Simulation summary

compound  case  method  remark  intrinsic coercive field for forward switching, from the steepest slope of the energy path [MV/cm]  ideal coercive field from the steepest point of the switching energy profile, backward [MV/cm]
polar orthorhombic (Pca21) HfO2 with La on 6.25% of the cation sites and Nb on 6.25% of the cation sites  film orientation (001), biaxial strain -2%, one Hf28La2Nb2O64 SQS, switching path: uniform, polar ↔ spacer layer swap  r2SCAN+rVV10  this method missed its lab check; real films switch at far lower fields  14.4  15.2
(Be, Zr)-codoped w-AlN with Be on 4.17% and Zr on 4.17% of cation sites  zero stress, one Al44Be2Zr2N48 SQS supercell, coherent switching path through the planar layered-hexagonal structure  r2SCAN  the same calculation in r2SCAN+rVV10 missed its lab check; real films switch at far lower fields  27.6  28.0
polar orthorhombic (Pca21) Hf0.5Zr0.5O2 with Ba on 6.25% of the cation sites and W on 6.25% of the cation sites  zero external stress, single Hf14Zr14Ba2W2O64 SQS cell, concerted ferroelectric switching via tetragonal geometry  r2SCAN+rVV10  this method missed its lab check; the tetragonal structure is distorted; real films switch at far lower fields  10.3  12.0
Pca21 La:HfO2 (12.5% La on the cation sublattice, 3.12% compensating V_O on the O sublattice, dopants filling adjacent (001) cation planes in sequence)  tetragonal-phase-mediated homogeneous ferroelectric switching, Hf28La4O62 supercell, zero external stress  r2SCAN+rVV10  this method missed its lab check; the polar phase is strongly distorted; the tetragonal structure is no minimum here, so the path may pass by others; real films switch at far lower fields  22.9  7.0
(B, Gd)-codoped w-AlN with B on 4.17% and Gd on 4.17% of cation sites  zero stress, one Al44B2Gd2N48 SQS supercell, coherent switching path through the planar layered-hexagonal structure  PBEsol  the same calculation in r2SCAN+rVV10 missed its lab check; real films switch at far lower fields  29.0  30.1
(Zn, Ti)-codoped w-GaN with Zn on 16.7% and Ti on 16.7% of cation sites  ε = +2% (biaxial), (0001) film, Ga32Zn8Ti8N48 SQS supercell, collective wurtzite-to-wurtzite inversion via the layered-hexagonal geometry  r2SCAN  the same calculation in r2SCAN+rVV10 missed its lab check; real films switch at far lower fields  25.3  25.0
polar orthorhombic ZrO2 (space group Pca2₁)  (011) film, biaxial strain ε = -2%, uniform switching, oxygen passing through the cation planes via the Pbcm structure  r2SCAN+rVV10  this method missed its lab check; real films switch at far lower fields  13.5  13.5
polar orthorhombic (Pca21) ZrO2 with Mg on 6.25% of the cation sites and W on 6.25% of the cation sites  stress-free, one quasi-random Zr28Mg2W2O64 cell, uniform polarization reversal with oxygen crossing the cation planes, through Pbcm  r2SCAN  the same calculation in r2SCAN+rVV10 missed its lab check; real films switch at far lower fields  14.4  13.5
polar orthorhombic (Pca21) HfO2 with Y on 6.25% of the cation sites and compensating vacancies on 1.56% of the O sites  (111) epitaxial film, biaxial strain of +2%, alloy modelled by one Hf30Y2O63 SQS, spatially uniform switching via a tetragonal structure  LDA  the same calculation in r2SCAN+rVV10 missed its lab check; the tetragonal structure is distorted; real films switch at far lower fields  11.6  9.8
polar orthorhombic (Pca21) Hf0.5Zr0.5O2 with Sc on 12.5% of the cation sites and compensating vacancies on 3.12% of the O sites  (001) epitaxial film, biaxial strain of -2%, alloy modelled by one Hf14Zr14Sc4O62 SQS, spatially uniform switching via a tetragonal structure  LDA  the same calculation in r2SCAN+rVV10 missed its lab check; the polar phase is strongly distorted; real films switch at far lower fields  9.7  7.8
polar orthorhombic (Pca21) ZrO2 with Y on 12.5% of the cation sites and compensating vacancies on 3.12% of the O sites  film orientation (001), biaxial strain +2%, one Zr28Y4O62 SQS, switching path: uniform, polar ↔ spacer layer swap  r2SCAN+rVV10  this method missed its lab check; a more distorted form of the stress-free polar phase is lower; real films switch at far lower fields  4.8  3.5
polar orthorhombic (Pca21) ZrO2 with La on 6.25% of the cation sites and Nb on 6.25% of the cation sites  (001) film at -2% biaxial strain, one quasi-random Zr28La2Nb2O64 cell, uniform polarization reversal through the tetragonal structure  r2SCAN+rVV10  this method missed its lab check; real films switch at far lower fields  7.6  7.9
Y- and Cl-doped o-ZrO2 (Pca2₁), Y on 3.12% of cation sites and Cl on 1.56% of anion sites  σ = 0, Zr31YO63Cl SQS (one configuration), homogeneous P reversal through Pbcm, O anions traversing the metal planes  r2SCAN  the same calculation in r2SCAN+rVV10 missed its lab check; real films switch at far lower fields  14.2  13.6
wurtzite Al0.75Sc0.25N with Hf on 6.25% of the cation sites and compensating vacancies on 2.08% of the cation sites  (0001) film at +1% biaxial strain, one quasi-random Al32Sc12Hf3N48 cell, uniform polarization reversal through the layered hexagonal structure  r2SCAN  the same calculation in r2SCAN+rVV10 missed its lab check; real films switch at far lower fields  17.2  16.6
polar orthorhombic (Pca21) Hf0.5Zr0.5O2 with Si on 3.12% of the cation sites and Ce on 3.12% of the cation sites  σ = 0, Hf15Zr15SiCeO64 SQS (one configuration), homogeneous P reversal through Pbcm, O anions traversing the metal planes  LDA  the same calculation in r2SCAN+rVV10 missed its lab check; real films switch at far lower fields  23.5  19.4
(Mg, Sn)-codoped w-GaN with Mg on 4.17% and Sn on 4.17% of cation sites  zero stress, one Ga44Mg2Sn2N48 SQS supercell, coherent switching path through the planar layered-hexagonal structure  r2SCAN+rVV10  this method missed its lab check; real films switch at far lower fields  38.8  38.2
polar orthorhombic HfO2 with Ti substituting for 6.25% of the cations  film orientation (001), biaxial strain +2%, one Hf30Ti2O64 SQS, switching path: uniform, via Pbcm, oxygen through the cation planes  PBEsol  the same calculation in r2SCAN+rVV10 missed its lab check; real films switch at far lower fields  16.6  16.5
polar orthorhombic (Pca21) HfO2 with Si on 3.12% of the cation sites and Sn on 3.12% of the cation sites  zero external stress, single Hf30SiSnO64 SQS cell, concerted ferroelectric switching via tetragonal geometry  r2SCAN  the same calculation in r2SCAN+rVV10 missed its lab check; the tetragonal structure is distorted; real films switch at far lower fields  11.9  13.1
polar orthorhombic (Pca21) Hf0.5Zr0.5O2 with Ca on 6.25% of the cation sites and compensating vacancies on 3.12% of the O sites  film orientation (001), biaxial strain +2%, one Hf15Zr15Ca2O62 SQS, switching path: uniform, via Pbcm, oxygen through the cation planes  PBEsol  the same calculation in r2SCAN+rVV10 missed its lab check; real films switch at far lower fields  17.4  17.3
polar orthorhombic (Pca21) HfO2 with Nd on 6.25% of the cation sites and compensating vacancies on 1.56% of the O sites  (111) film at 0% biaxial strain, one quasi-random Hf30Nd2O63 cell, uniform polarization reversal with the polar and spacer layers swapping roles  LDA  the same calculation in r2SCAN+rVV10 missed its lab check; real films switch at far lower fields  13.7  7.7
polar orthorhombic (Pca21) ZrO2 with La on 3.12% of the cation sites and V on 3.12% of the cation sites  zero external stress, single Zr30LaVO64 SQS cell, concerted ferroelectric switching via tetragonal geometry  r2SCAN+rVV10  this method missed its lab check; real films switch at far lower fields  7.3  8.1
polar orthorhombic (Pca21) ZrO2 with Al on 6.25% of the cation sites and W on 3.12% of the cation sites  stress-free, one quasi-random Zr29Al2WO64 cell, uniform polarization reversal with the polar and spacer layers swapping roles  r2SCAN+rVV10  this method missed its lab check; real films switch at far lower fields  4.8  4.4
polar orthorhombic (Pca21) Hf0.5Zr0.5O2 with Mg on 6.25% of the cation sites and compensating vacancies on 3.12% of the O sites  (111) film at 0% biaxial strain, one quasi-random Hf15Zr15Mg2O62 cell, uniform polarization reversal with the polar and spacer layers swapping roles  r2SCAN+rVV10  this method missed its lab check; real films switch at far lower fields  9.5  4.6
(In, La)-codoped w-AlN with In on 16.7% and La on 16.7% of cation sites  zero stress, one Al32In8La8N48 SQS supercell, coherent switching path through the planar layered-hexagonal structure  LDA  the same calculation in r2SCAN+rVV10 missed its lab check; real films switch at far lower fields  31.8  33.5
polar orthorhombic (Pca21) Hf0.25Zr0.75O2 with Gd on 6.25% of the cation sites and compensating vacancies on 1.56% of the O sites  σ = 0, Zr23Hf7Gd2O63 SQS (one configuration), homogeneous P reversal through Pbcm, O anions traversing the metal planes  PBEsol  the same calculation in r2SCAN+rVV10 missed its lab check; real films switch at far lower fields  16.4  15.7
polar orthorhombic (Pca21) ZrO2 with Pr on 6.25% of the cation sites and compensating vacancies on 1.56% of the O sites  zero external stress, single Zr30Pr2O63 SQS cell, concerted ferroelectric switching via tetragonal geometry  r2SCAN  the same calculation in r2SCAN+rVV10 missed its lab check; real films switch at far lower fields  7.0  3.5
anion-doped polar o-HfO2 with 3.12% of the anion sites occupied by N and 1.56% of the O sites vacant as charge compensation  film normal (111), +2% biaxial strain, Hf32O61N2 supercell, collective polarization reversal through Pbcm (No. 57), oxygen crossing the cation planes  r2SCAN+rVV10  this method missed its lab check; real films switch at far lower fields  22.3  18.2
wurtzite AlN with Mg on 16.7% of the cation sites and Hf on 16.7% of the cation sites  (0001) film at +1% biaxial strain, one quasi-random Al32Mg8Hf8N48 cell, uniform polarization reversal through the layered hexagonal structure  LDA  the same calculation in r2SCAN+rVV10 missed its lab check; real films switch at far lower fields  17.1  16.7
polar orthorhombic (Pca21) HfO2 with La on 6.25% of the cation sites and compensating vacancies on 1.56% of the O sites  film orientation (001), biaxial strain -1%, one Hf30La2O63 SQS, switching path: uniform, polar ↔ spacer layer swap  r2SCAN+rVV10  this method missed its lab check; real films switch at far lower fields  14.9  7.3